r²SCAN gives rhombohedral CaUO4 (temperature: 300) a highest principal lattice thermal conductivity (LTC) at room temperature from an r2SCAN phonon BTE calculation of 11.20 W m-1 K-1, a lattice thermal conductivity along the least conductive direction at room temperature (BTE, r2SCAN) of 7.82 W m-1 K-1, a κL anisotropy (max/min) at room temperature from the r²SCAN phonon BTE of 1.43, a mean κ_lat at room temperature with no phonon–isotope scattering (r2SCAN phonon BTE) of 10.11 W m-1 K-1, an average relative linewidth ⟨Γ/ω⟩ at room temperature from the r2SCAN phonon Boltzmann equation of 1.8 % and a coherence fraction κC/(κP + κC) at room temperature from r2SCAN BTE calculations of 3 %.

r²SCAN gives behierite (TaBO4) (temperature: 300, grain: 20) a highest principal lattice thermal conductivity (LTC) at room temperature from an r2SCAN phonon BTE calculation of 52.13 W m-1 K-1, a lattice thermal conductivity along the least conductive direction at room temperature (BTE, r2SCAN) of 43.09 W m-1 K-1, a κL anisotropy (max/min) at room temperature from the r²SCAN phonon BTE of 1.21, a mean κ_lat at room temperature with no phonon–isotope scattering (r2SCAN phonon BTE) of 46.26 W m-1 K-1, an average relative linewidth ⟨Γ/ω⟩ at room temperature from the r2SCAN phonon Boltzmann equation of 0.6 % and a coherence fraction κC/(κP + κC) at room temperature from r2SCAN BTE calculations of 1 %.

r²SCAN gives ZnScON (space group P3m1) (temperature: 300) a highest principal lattice thermal conductivity (LTC) at room temperature from an r2SCAN phonon BTE calculation of 16.50 W m-1 K-1, a mean κ_lat at room temperature with no phonon–isotope scattering (r2SCAN phonon BTE) of 15.99 W m-1 K-1, a 4-phonon to total scattering rate ratio for heat-carrying modes (phonon BTE, r2SCAN, 300 K) of 5 % and a phonon mean free path at 50% cumulative lattice thermal conductivity at room temperature (BTE, r2SCAN) of 62.9 nm.

r²SCAN predicts that Th2(CN2)N2 (space group P-3m1) (temperature: 300) has a highest principal lattice thermal conductivity (LTC) at room temperature from an r2SCAN phonon BTE calculation of 11.23 W m-1 K-1, a lattice thermal conductivity along the least conductive direction at room temperature (BTE, r2SCAN) of 4.77 W m-1 K-1, a κL anisotropy (max/min) at room temperature from the r²SCAN phonon BTE of 2.35, a mean κ_lat at room temperature with no phonon–isotope scattering (r2SCAN phonon BTE) of 9.08 W m-1 K-1, an average relative linewidth ⟨Γ/ω⟩ at room temperature from the r2SCAN phonon Boltzmann equation of 2.3 % and a coherence fraction κC/(κP + κC) at room temperature from r2SCAN BTE calculations of 2 %.

r²SCAN gives SrZrO3 (space group Pnma) a highest principal lattice thermal conductivity (LTC) at room temperature from an r2SCAN phonon BTE calculation of 3.97 W m-1 K-1, a phonon mean free path at 50% cumulative lattice thermal conductivity at room temperature (BTE, r2SCAN) of 20.7 nm, a mean κ_lat at room temperature with no phonon–isotope scattering (r2SCAN phonon BTE) of 3.87 W m-1 K-1 and a 4-phonon to total scattering rate ratio for heat-carrying modes (phonon BTE, r2SCAN, 300 K) of 10 %.

r²SCAN gives omeiite (OsAs2) (space group Pnnm) (temperature: 300) a highest principal lattice thermal conductivity (LTC) at room temperature from an r2SCAN phonon BTE calculation of 30.99 W m-1 K-1, a mean κ_lat at room temperature with no phonon–isotope scattering (r2SCAN phonon BTE) of 29.90 W m-1 K-1, a 4-phonon to total scattering rate ratio for heat-carrying modes (phonon BTE, r2SCAN, 300 K) of 4 %, a phonon mean free path at 50% cumulative lattice thermal conductivity at room temperature (BTE, r2SCAN) of 60.8 nm, a κph,a (300 K, r2SCAN BTE) of 27.57 W m-1 K-1 and a lattice thermal conductivity along the b axis at room temperature (BTE, r2SCAN) of 29.84 W m-1 K-1.

r²SCAN gives KRhO2 (space group R-3m) (temperature: 300, grain: 20) a highest principal lattice thermal conductivity (LTC) at room temperature from an r2SCAN phonon BTE calculation of 46.74 W m-1 K-1, a mean κ_lat at room temperature with no phonon–isotope scattering (r2SCAN phonon BTE) of 35.87 W m-1 K-1, a 4-phonon to total scattering rate ratio for heat-carrying modes (phonon BTE, r2SCAN, 300 K) of 19 % and a phonon mean free path at 50% cumulative lattice thermal conductivity at room temperature (BTE, r2SCAN) of 49.7 nm.

r²SCAN predicts that Na2Ca5I12 (space group C2/m) has a highest principal lattice thermal conductivity (LTC) at room temperature from an r2SCAN phonon BTE calculation of 1.38 W m-1 K-1, a phonon mean free path at 50% cumulative lattice thermal conductivity at room temperature (BTE, r2SCAN) of 13.2 nm, a mean κ_lat at room temperature with no phonon–isotope scattering (r2SCAN phonon BTE) of 0.86 W m-1 K-1 and a 4-phonon to total scattering rate ratio for heat-carrying modes (phonon BTE, r2SCAN, 300 K) of 20 %.